First-principles data

crystal, symmetry, theory, result
C5H8O3S2, P21/c, HSE06, computed minimum direct band gap 4.12 eV; computed energy gap including spin-orbit interaction 4.07 eV
Cs3NaHg2H8, P-3m1, HSE06, computed minimum direct band gap 4.01 eV; computed energy gap including spin-orbit interaction 3.93 eV; computed minimum vertical band gap in the presence of SOC 3.98 eV